* Ag2SiSe3 [Cmc21]: r2SCAN crystal density 5.38 g/cm^3, E_hull (compound itself excluded from the hull) 33 meV/atom, cohesion energy 3.32 eV per atom
* YBi2O4I [P4/mmm]: r²SCAN+rVV10 crystal density 7.97 g/cm^3, E_hull (compound itself excluded from the hull) -68 meV/atom, cohesion energy 4.94 eV per atom
* Nb3N2 [R-3c]: r²SCAN+rVV10 crystal density 8.24 g/cm^3, E_hull (compound itself excluded from the hull) 32 meV/atom, cohesion energy 7.18 eV per atom, electronic DOS g(E_F) 0.50 per eV per atom
* Ag2HgSiSe2S2 [C2, #5]: r2SCAN crystal density 5.79 g/cm^3, E_hull (compound itself excluded from the hull) 37 meV/atom, cohesion energy 3.10 eV per atom
* Ni4Pt7 [P-1, #2]: r2SCAN crystal density 17.36 g/cm^3, E_hull (compound itself excluded from the hull) 41 meV/atom, cohesion energy 5.39 eV per atom, electronic DOS g(E_F) 0.83 per eV per atom
* MgFeGe2O6 [C2/c, #15]: r²SCAN+U crystal density 4.79 g/cm^3, E_hull (compound itself excluded from the hull) 9 meV/atom
* Au4Cd10As [R-3m, #166]: r2SCAN crystal density 9.51 g/cm^3, E_hull (compound itself excluded from the hull) 15 meV/atom, cohesion energy 1.99 eV per atom, electronic DOS g(E_F) 0.34 per eV per atom
* Al8As7P [F-43m]: r²SCAN+rVV10 crystal density 3.57 g/cm^3, E_hull (compound itself excluded from the hull) 3 meV/atom, cohesion energy 4.05 eV per atom
* Sm-type thulium: rev-vdW-DF2 crystal density 9.71 g/cm^3, E_hull (compound itself excluded from the hull) 0 meV/atom, electronic DOS g(E_F) 1.28 per eV per atom; vs measured: Tm (P63/mmc): density 9.32 g/cm³
* SrZn2O3 [Immm]: r2SCAN crystal density 5.98 g/cm^3, E_hull (compound itself excluded from the hull) 32 meV/atom, cohesion energy 4.25 eV per atom
* Sr2GaSbO6 [R-3, #148]: r2SCAN crystal density 6.30 g/cm^3, E_hull (compound itself excluded from the hull) -13 meV/atom, cohesion energy 5.07 eV per atom; vs measured: Sr2GaSbO6 (tetragonal, I4/m): density 6.22 g/cm³
* LaNi3In6 [Pmmn, #59]: r2SCAN crystal density 8.29 g/cm^3, E_hull (compound itself excluded from the hull) 13 meV/atom, cohesion energy 3.59 eV per atom, electronic DOS g(E_F) 0.42 per eV per atom
* TiSn2O6 [P-421m, #113]: r2SCAN crystal density 6.10 g/cm^3, E_hull (compound itself excluded from the hull) 31 meV/atom, cohesion energy 5.46 eV per atom
* MgZn2 [I41/amd]: r2SCAN crystal density 5.28 g/cm^3, E_hull (compound itself excluded from the hull) 133 meV/atom, cohesion energy 1.58 eV per atom, electronic DOS g(E_F) 0.28 per eV per atom; vs measured: MgZn2 (η', distorted Ni2In (B8_2) type, P21/m): density 4.34 g/cm³ (density from lattice constants, precipitate in Al-Zn-Mg alloy, electron diffraction)
* C15 LuFe2 [Fd-3m, #227]: r2SCAN crystal density 10.14 g/cm^3, E_hull (compound itself excluded from the hull) 5 meV/atom, cohesion energy 4.61 eV per atom, electronic DOS g(E_F) 1.01 per eV per atom
* Sc2O [I41/amd]: PBEsol crystal density 3.88 g/cm^3, E_hull (compound itself excluded from the hull) -37 meV/atom, electronic DOS g(E_F) 0.79 per eV per atom
* K2PtC2 [P-3m1]: rev-vdW-DF2 crystal density 4.19 g/cm^3, E_hull (compound itself excluded from the hull) -9 meV/atom
* CdGe2O5 [P-1, #2]: r2SCAN crystal density 6.21 g/cm^3, E_hull (compound itself excluded from the hull) 12 meV/atom, cohesion energy 4.55 eV per atom
* NbW [Cmmm]: r2SCAN crystal density 13.72 g/cm^3, E_hull (compound itself excluded from the hull) 18 meV/atom, cohesion energy 7.24 eV per atom, electronic DOS g(E_F) 0.60 per eV per atom
* Li2Pr2Cu15 [R-3m, #166]: r2SCAN crystal density 7.77 g/cm^3, E_hull (compound itself excluded from the hull) 7 meV/atom, electronic DOS g(E_F) 0.60 per eV per atom
* wurtz-stannite Ag2CdSiS4: r²SCAN+rVV10 crystal density 4.60 g/cm^3, E_hull (compound itself excluded from the hull) -7 meV/atom, cohesion energy 3.66 eV per atom
* zinc molybdate [P2/c, #13]: r2SCAN crystal density 5.72 g/cm^3, E_hull (compound itself excluded from the hull) -28 meV/atom, cohesion energy 5.04 eV per atom; vs measured: ZnMoO4 (P-1): density 4.34 g/cm³
* CuBe2GaS4 [I-4, #82]: r2SCAN crystal density 3.55 g/cm^3, E_hull (compound itself excluded from the hull) 16 meV/atom, cohesion energy 4.22 eV per atom
* Mo3Ru [Pm-3n]: r2SCAN crystal density 10.60 g/cm^3, E_hull (compound itself excluded from the hull) 72 meV/atom, cohesion energy 5.74 eV per atom, electronic DOS g(E_F) 1.00 per eV per atom
* Dy2Pt2O7 [Fd-3m, #227]: PBE0 crystal density 10.53 g/cm^3, E_hull (compound itself excluded from the hull) -150 meV/atom
* Co3Ga [P63/mmc]: r2SCAN crystal density 8.96 g/cm^3, E_hull (compound itself excluded from the hull) 81 meV/atom, cohesion energy 4.24 eV per atom, electronic DOS g(E_F) 1.17 per eV per atom
* Sm3InN [Pm-3m, #221]: r2SCAN crystal density 8.01 g/cm^3, E_hull (compound itself excluded from the hull) -117 meV/atom, electronic DOS g(E_F) 0.36 per eV per atom
* Sr4Pd5PtP6 [Immm, #71]: r2SCAN crystal density 6.88 g/cm^3, E_hull (compound itself excluded from the hull) 24 meV/atom, cohesion energy 4.37 eV per atom, electronic DOS g(E_F) 0.31 per eV per atom
* CH2ClF [P21]: rev-vdW-DF2 crystal density 1.70 g/cm^3, E_hull (compound itself excluded from the hull) 226 meV/atom
* Ca2Ga2GeO7 [P21]: r2SCAN crystal density 4.16 g/cm^3, E_hull (compound itself excluded from the hull) 23 meV/atom, cohesion energy 5.29 eV per atom
* chalcopyrite copper aluminum sulfide [I-42d, #122]: r2SCAN crystal density 3.50 g/cm^3, E_hull (compound itself excluded from the hull) -64 meV/atom, cohesion energy 4.32 eV per atom; vs measured: density 3.47 g/cm³ (chalcopyrite)
* Ba2ScAs2 [Ibam, #72]: r2SCAN crystal density 4.77 g/cm^3, E_hull (compound itself excluded from the hull) 30 meV/atom, cohesion energy 4.08 eV per atom, electronic DOS g(E_F) 0.40 per eV per atom